Computed values

## LiNbO3-type ZnGeO3 [R3c], -2% biaxial strain in the (0001) plane
rigid-ion Morse (force field) results
volume: 9.2 Å³/atom

## MgTl2C2 [P-3m1]
rev-vdW-DF2 results
volume: 17.0 Å³/atom

## tetragonal Pb2BiVO6 [P4/mmm]
PBE results
remark: not the ground state
net moment: 0.10 μB/atom

## alpha-MgCl2 [R-3m]
HSE06 results
calculated smallest direct gap: 6.993 eV
lab value: band gap 9.2 eV

## chalcopyrite BeGeP2, +1.5% uniaxial deformation along [001]
HSE06@PBE results
calculated smallest direct gap: 1.964 eV

## cubic CoNiCuIn [F-43m]
revPBE results
mean Fermi velocity: 2.446 10⁵ m/s

## hexagonal Au2Ge [P63/mmc], in the unit cell of Au2In
AM05 results
density of states within about 0.2 eV of the Fermi level: 0.311 states/eV per atom

## Sn2S3Se [Cm], +1.5% biaxial strain in the (100) plane
r²SCAN+D3(BJ) results
volume: 24.3 Å³/atom

## rhombohedral Zn5S3Se2 [R3m], under 3 GPa pressure
PBEsol+D3(BJ) results
mean electron mass: 0.16 m_e

## orthorhombic ZrGeO4 [P21212]
SevenNet-0 (machine-learned potential) results
bulk modulus: 184 GPa
lab value: ZrGeO4 (I41/a): bulk modulus 238 GPa

## hexagonal TaV5N6 [P-6m2]
PET-OMat-S (machine-learned potential) results
energy of formation: -1.19 eV/atom

## tetragonal CdSnSe2 [P4mm]
rev-vdW-DF2 results
remark: doubtful
density of states within about 0.2 eV of the Fermi level: 0.228 states/eV per atom

## hexagonal LiAgCo2O4 [P63/mmc]
r2SCAN results
largest spin moment on one atom: 0.000 μB

## tetragonal Cu6PtGa [P4/mmm]
PBEsol results
density of states within about 0.2 eV of the Fermi level: 0.359 states/eV per atom

## trigonal Ta2CrV2N5 [P3m1], +1% strain along [0001], no Poisson relaxation
CHGNet 0.3.0 (machine-learned potential) results
energy relative to the unstrained cell: 1.316 meV/atom
uniaxial stress, positive in tension: 4.105 GPa

## tetragonal KScFe2O4 [P4/mmm]
r2SCAN results
density of states within about 0.2 eV of the Fermi level: 0.214 states/eV per atom
spin polarisation near the Fermi level: -50.66 %
largest spin moment on one atom: 3.304 μB

## cuprite (Cu2O), +1.5% shear deformation between [001] and [110]
r²SCAN+D4 results
calculated smallest direct gap: 0.679 eV
lab value: unstrained Cu2O (Pn-3m): band gap 2.17 eV (yellow series)

## cubic Mn3O4 [Fd-3m]
r2SCAN results
calculated band gap: 0.00 eV

## trigonal VFeC [P3m1], +0.8% uniaxial deformation along [0001]
PBEsol results
mean transverse strain: -0.207 %

## monoclinic Ga3InAlN5 [Cm]
r2SCAN results
mean electron mass: 0.31 m_e

## Ta3AlC [Pm-3m]
r2SCAN results
energy of formation: -0.15 eV/atom

## trigonal Ru2MoCN2 [P3m1]
PBE results
remark: doubtful: it includes the strain energy of another functional's geometry
energy of formation: 0.41 eV/atom

## trigonal ScBP2 [P-3m1], under 5 GPa pressure
AM05 results
density of states within about 0.2 eV of the Fermi level: 0.273 states/eV per atom

## cubic RuPbGeTaO6 [F-43m]
WC results
net moment: 0.08 μB/atom

## ZrWS4 [P-6m2], +2% biaxial strain in the (0001) plane, other dimensions held
PBEsol results
calculated band gap: 0.00 eV

## ZrSi2O6 [C222]
LDA results
volume: 16.7 Å³/atom

## Mg6SeTe5 [Cmmm], +2.4% biaxial strain in the (001) plane
r2SCAN results
volume: 26.2 Å³/atom

## NiFe [R-3m]
PBEsol results
lattice constant a: 2.477 Å
lattice constant c: 12.24 Å
density: 8.771 g/cm³
mean distance to the nearest neighbour: 2.477 Å
shortest distance from Ni to its first shell of neighbours: 2.477 Å
longest distance from Ni to its first shell of neighbours: 2.491 Å
lab value: NiFe (tetrataenite, P4/mmm): density 8.275 g/cm³ (calculated from cell)

## Zr2V3Mn [R-3m]
MACE-MPA-0 (machine-learned potential) results
remark: without LO-TO splitting
top optical phonon: 200 cm-1

## Sn [Fm-3m], +2.4% uniaxial strain along [111], other dimensions held
r2SCAN results
density of states within about 0.2 eV of the Fermi level: 0.507 states/eV per atom
mean Fermi velocity: 15.72 10⁵ m/s

## trigonal In3GaN4 [P3m1]
GFN1-xTB (tight binding) results
volume: 16.1 Å³/atom

## Co3Pb2 [R-3m]
MS2 results
net moment: 0.91 μB/atom